Computed values

Calculations on tetragonal In3AsSb2 (space group I-4m2, no. 119) with AM05 yield a ΔHf of -0.1 eV atom⁻¹.
With MACE-MPA-0 (machine-learned potential), we obtain for a freestanding sheet of GeSc2Te4 (remark: without LO-TO splitting) a maximum zone-center phonon frequency (no LO-TO splitting) of 215 cm-1.